[PBEsol] KCoNiIn9 (P-6m2, No. 187), (10-10) in-plane biaxial strain of +1.2%: ΔE vs. the undeformed cell = 1.579 meV atom⁻¹, mean biaxial stress (tension positive) = 1.123 GPa
[PBEsol] CuAlTe2 (P3m1): atomic volume = 27.0 A^3/atom
[PBE] NbMn2 (P63/mmc), -0.5% uniaxial strain along [11-20]: c = 7.904 Å, density ρ = 8.536 g cm⁻³, avg. NN distance rNN = 2.506 Å, min. Mn–1NN distance = 2.322 Å, first-shell Mn bond distance (max.) = 2.472 Å, mean lateral strain ε_lat = 0.194 %; vs experiment: unstrained NbMn2 (C14, P63/mmc): a = 4.89, c = 8 Å (powder, second phase present, XRD Rietveld)
[HSE06] In3P2As (P3m1, No. 156): calculated E_gap = 0.75 eV
[HSE06@PBE] HfSiC2 (R3m), +2.25% shear strain between [11-20] and [1-100] (remark: doubtful: the k-points may have missed a band edge, or a crossing of bands): calculated E_gap = 1.99 eV
[PBEsol] Pt3Au (Pm-3m): C44 = 82.36 GPa, Poisson's ratio νH in the Hill approximation = 0.386, vL (polycrystal) = 4.044 km/s, transverse wave speed cT in a polycrystalline solid = 1.744 km/s, Debye temperature (elastic) = 235.4 K
[GFN1-xTB (tight binding)] W2Mo2Se7Te (Pm, No. 6) (remark: doubtful: it relaxed to a cell whose proportions differ from the given one's by over 8%): calculated smallest valence-to-conduction band gap at the same k-point = 1.211 eV
[SevenNet-0 (machine-learned potential)] ordered SnS0.5Se1.5, freestanding sheet: formation energy from the elements = -0.38 eV atom⁻¹
[PBE] RuCoSi4 (P4/mmm, No. 123), at 4 GPa: atomic volume = 13.6 A^3/atom
[r2SCAN] YCu4Al8 (I4/mmm, No. 139): formation energy from the elements = -0.34 eV atom⁻¹
[MACE-MPA-0 (machine-learned potential)] Pb6SiO8 (P63mc) (remark: without LO-TO splitting): highest optical phonon frequency at Γ = 815 cm^-1
[PBEsol] NaGa4 (I4/mmm, No. 139), (001) in-plane biaxial strain of -2.4%: lattice parameter along the a axis = 4.101 Å, density ρ = 5.243 g cm⁻³, min. Na–1NN distance = 3.156 Å, strain perpendicular to the (001) plane = 1.055 %; vs experiment: unstrained NaGa4 (Al4Ba type, I4/mmm): a = 4.223, c = 11.19 Å
[PBEsol] Sn3Ge5Si4 (P3m1, No. 156): lattice parameter along the a axis = 4.083 Å, c = 20.36 Å, density ρ = 4.698 g cm⁻³, avg. NN distance rNN = 2.468 Å
[RPBE] Hf3Si3N8 (R3): calculated smallest valence-to-conduction band gap at the same k-point = 2.876 eV
[SevenNet-0 (machine-learned potential)] CaSrSn2O6 (P4/mmm, No. 123): atomic volume = 13.7 A^3/atom
[r2SCAN+rVV10] KZnCO3F (P-6m2, No. 187): CBM effective mass = 0.42 m_0
[GFN1-xTB (tight binding)] beta-Si3N4, (11-20) in-plane biaxial strain of +3%: CBM effective mass = 1.00 m_0; vs experiment: Si3N4 (amorphous): electron mass = 0.5 m_e (film, approximate value)
[PBEsol] DyPt2Si2 (P4/nmm, No. 129), in the LaPt2Si2 lattice: net magnetic moment μ = 0.93 Bohr magnetons per atom
[MACE-MPA-0 (machine-learned potential)] Mg3Cd3Zn2O8 (Pmm2, No. 25), (001) in-plane biaxial strain of +3%: atomic volume = 11.7 A^3/atom
[r2SCAN+D3(BJ)] BiAlSb2Te6 (R3m, No. 160), (0001) biaxial strain, ε∥ = +2.4%, ε⊥ = 0: ΔE vs. the undeformed cell = 10.13 meV atom⁻¹, mean biaxial stress (tension positive) = 2.057 GPa
[PBE] MgCd2ZnO4 (P3m1): formation energy from the elements = -1.50 eV atom⁻¹
[PBEsol] In3GaAl2Sb6 (Cm, No. 8), uniaxial [100] strain of +1.2%: lattice parameter along the a axis = 15.04 Å, lattice parameter b = 4.478 Å, c = 12.63 Å, density ρ = 5.186 g cm⁻³, avg. NN distance rNN = 2.709 Å, min. In–1NN distance = 2.784 Å
[PBE0] CdZnW2O8 (P2), +0.8% biaxial strain in the (100) plane: calculated smallest valence-to-conduction band gap at the same k-point = 5.034 eV
[rSCAN] BaSrHf2O6 (P4/mmm, No. 123) (remark: doubtful): hole eff. mass (directional harmonic avg.) = 1.250 m_0